DFT results

r²SCAN gives an O atom (bonded to 3 In and 1 Ga; 3.69 Å from the defect) at an O vacancy (charge 0; the missing O was bonded to 2 In and 1 Ga; nearest metals In at 1.7 Å, In at 1.8 Å, Ga at 2.2 Å, In at 3.6 Å and Zn at 3.8 Å) in a-In–Ga–Zn–O with cation ratio In:Ga:Zn = 10:1:1 (remark: such values missed their lab check; a learned potential made the glass; it may ionize in a larger cell) a C_Q(¹⁷O) of -2.01 MHz and a quadrupolar asymmetry of 0.72.